First-principles data

| Crystal | Space group | lab value | Method | a-axis length [Å] | b [Å] | Cell parameter along the c axis [Å] | Mass density [g/cm³] | Mean distance to the closest neighbouring atom [Å] |
|---|---|---|---|---|---|---|---|---|
| LuTaO4 | #65 | LuTaO4 (phase not stated): density = 9.75 g/cm³ | r2SCAN | 6.858 | 7.042 | 3.199 | 9.028 | 2.019 |